Simulation summary

PBE run on CoPdPtNi₂ in No. 6, 1:1 superlattice (remark: doubtful: it includes the strain energy of another functional's geometry) finished: formation energy = 0.04 eV/atom
PET-OMat-S (machine-learned potential) run on Bi₂SeTe₂, nanosheet (remark: doubtful: it includes the strain energy of another functional's geometry) finished: formation energy = -0.26 eV/atom